Calculated properties

| Formula | System | Functional | Remark | Electric quadrupole coupling constant C_Q of the O-17 nucleus [MHz] |
|---|---|---|---|---|
| amorphous InGaZnO4 (cooled at 3 K/ps) | O atom (bonded to 2 In and 2 Zn at 2.02 to 2.20 Å), defect-free, quenched sample 3 | LAK on r2SCAN geometries | such values missed their lab check; a learned potential made the glass | 1.30 |